compound, space group, system, method, remark, result
gas-phase dissociative electron attachment e⁻ + AgCl(CNMe) → Ag(CNMe) + Cl⁻, -, CNMe: methyl isocyanide, r2SCAN-D4//ωB97X-D3(BJ), not checked against measurements, thermochemical threshold energy at 0 K 1.02 eV
MgAl2O4 in the amorphous state, -, "reaction Mg-O + H2O → Mg-OH + H-O of one molecule with one Mg-O bond, at one 2.2 Å bond picked as typical, with the attacked Mg bonded to 5 O, and the leaving O to 2 Al and 2 Mg at angles of 90°, 95° and 106° to the bond", PBE0-D3(BJ) on r2SCAN+rVV10 geometries, a learned potential made the glass, "calculated gap of the cell at Γ (before the molecule comes) 6.05 eV; calculated gap of the cell at Γ (with the molecule beside it, before it reacts) 6.17 eV; calculated gap of the cell at Γ (at the transition state) 6.08 eV; calculated gap of the cell at Γ (in the product) 6.07 eV"
layered hexagonal (held flat) Ga0.75Sc0.25N with Y on 12.5% of the cation sites, -, "stress-free, one quasi-random Ga30Sc12Y6N48 cell", DFT (LDA), not checked against measurements, lattice constant a 3.473 Å; lattice constant c 4.566 Å
sigma-5 (210)[001] symmetric tilt grain boundary in fcc Rh with Sc impurity, -, "substituting for Rh 3.6 Å from the boundary plane, one solute atom per 0.81 nm²", DFT-r2SCAN, this method missed its lab check, segregation energy from a substitutional site in bulk Rh (negative if bound) 0.00 eV
the aqueous cleavage of the Ti-O bond of TiF3-OTi(OH)3 (a cluster model of TiO2) by HF2⁻, -, "3 further explicit waters, etchant at 1 mol/L, a path on which the metal first binds the new group", ωB97M-V/C-PCM//B3LYP-D4, "this method missed its lab check; the change with temperature is unreliable; the metal has fewer neighbors than in many solids, so may react far more easily than its film; the metal may hold too few waters; ωB97M-V's barriers on metals are below measured ones; forms with a further bridge, which can be much lower, were left out", "log10 of the Eyring rate per bond in s⁻¹ (80 °C, 1 mol/L of etchant) 5.9"
C, Fd-3m, "substitutional Au impurity, in its lowest form at each charge", DD-r2SCAN, the spin is unsure, "lowest principal value of the elastic dipole (positive if it expands the crystal) (charge +1, Fermi level at the valence band top) 34.4 eV; middle principal value of the elastic dipole (positive if it expands the crystal) (charge +1, Fermi level at the valence band top) 48.8 eV; highest principal value of the elastic dipole (positive if it expands the crystal) (charge +1, Fermi level at the valence band top) 48.8 eV"
gas-phase DI channel e⁻ + RhO3 → 2e⁻ + RhO2⁺ + O, -, -, CCSD(T)//ωB97X-D3(BJ), not checked against measurements, thermochemical threshold energy at 0 K 13.02 eV
pair of neutral Al and I atoms in vacuum, -, "lowest electronic state found, relative to the separate atoms", scalar-relativistic CCSD(T), "not checked against measurements; less sure, as one determinant describes the pair poorly", interaction energy (0.5 Å apart) 1302.1 eV
Mo(c-C(CH2CH2)CHCHCHCH)* → Mo* + c-C(CH2CH2)CHCHCHCH* on Mo(110), -, -, rev-vdW-DF2, "this method missed its lab check; the barrier may be far too high, as the path may not begin at the reactant's lowest pose; DFT didn't follow the whole path", activation barrier from the adsorbed reactant 1.01 eV
amorphous InGaZnO4 with 6.9 OH/nm², -, "reaction C4H9S* + H* → BuSH at a full inhibitor layer of butanethiol (bound by BuSH + OH* → C4H9S* + H2O; 5.2 per nm²), 1.16 nm² cell", r2SCAN+rVV10, one patch of a glass that a learned potential made; the slab has a lower form, H-S distance at the transition state (a bond that the reaction forms) 1.48 Å; O-H distance at the transition state (a bond that the reaction breaks) 1.49 Å; S-In distance at the transition state (a bond that the reaction breaks) 2.76 Å; lower bound on the transition state's imaginary frequency 474 cm-1; zero-point correction to the activation barrier -0.13 eV
TiN, Fm-3m, "[11-2]-oriented open step on the nitrogen-terminated (111) face, unreconstructed, one layer high, from the vicinal (153) surface with terraces 4.5 Å wide, second lowest-energy edge termination in PBEsol at midway chemical potentials, whose least coordinated atom is N with 2 neighbours, stoichiometric", r2SCAN+rVV10 on rescaled PBEsol geometries, such dipoles came out smaller than the few measured ones, step dipole moment per period (positive if it lowers the work function) 0.848 D
gaseous Hf(NMe2)3(OH), -, name: tris(dimethylamido)(hydroxo)hafnium, r2SCAN-D4//ωB97X-D3(BJ), not checked against measurements; more diffuse functions might bind the anion more; the ion is at best metastable, adiabatic electron affinity -0.48 eV; anion vertical detachment energy 0.36 eV